Computed values

When Zn2TeSe [P-4m2, No. 115] is calculated with r2SCAN meta-GGA, the m_e* is 0.12 m_e.

We ran SCAN on Cs2SnCl2At2 [I4/mmm, No. 139] and found that its m_e* is 0.29 m_e.

When LiLa2FeO6 [R-3, No. 148] (-1.5% uniaxial strain along [0001]) is calculated with LDA+U (remark: not the ground state), the m_e* is 1.38 m_e.

When BaMgAg2P2O8 [P-3, No. 147] is calculated with DFT-LDA, the m_e* is 0.43 m_e.